First-principles data

Q: What does r2SCAN+rVV10 give for the reaction NH3(g) + H* → NH2* + H2(g) (exchange with a surface group; the molecule's H atom bonds to the surface group's H atom, and the rest of the molecule stays on the surface) at a surface Al atom on otherwise clean AlN(11-20) (1.07 nm² cell)?
A: The Bader charge of the reacting Al atom at the transition state is 2.45 e and the Bader charge of the reacting N atom at the transition state is -1.39 e.

Task: estimate the r2SCAN+rVV10 result for the etch step *AlCl + *Cl → AlCl2(g) (the Al is an adatom, and takes Cl from the terrace) on NiAl(110) with a terrace Cl coverage of 4.3 nm⁻² (0.92 nm² slab cell).
Answer: Bader charge of the reacting Al atom at the transition state 1.84 e and Bader charge of the reacting Cl atom at the transition state -0.77 e

Task: estimate the r2SCAN+rVV10 result for the reaction AlMe2(OiPr) → AlMe(OiPr)* + Me* (AlMe2(OiPr) = isopropoxodimethylaluminium) at a full inhibitor layer of acetylacetone (enol) (bound by Hacac → C5H7O2* + ½ H2; 2.5 per nm²), less one molecule per cell, on clean (0001) surface of ruthenium (in-plane cell area 1.57 nm²).
Answer: Bader charge of the reacting Al atom at the transition state 2.48 e and Bader charge of the reacting C atom at the transition state -0.71 e

Q: What does r2SCAN+rVV10 give for the ligand transfer F* + HCOOH → HCOO* + HF, which hands HCOO to a top Al atom (originally bonded to 5 F) on 5-fold site of α-AlF3(01-12) (1.92 nm² slab cell)?
A: The Bader charge of the reacting Al atom at the transition state is 2.65 e, the Bader charge of the reacting F atom at the transition state is -0.79 e and the Bader charge of the reacting H atom at the transition state is 0.73 e.